Calculated properties

Ca2Zn3Ge in Pmc21 by r²SCAN → ρλ along the worst axis 51.6 ×10⁻¹⁶ Ω m²
AsCoZr2 in P2_1/m, No. 11 by r²SCAN → Bader partial charge averaged over Zr sites 1.47 e, Bader partial charge averaged over Co sites -1.39 e, Bader partial charge averaged over As sites -1.54 e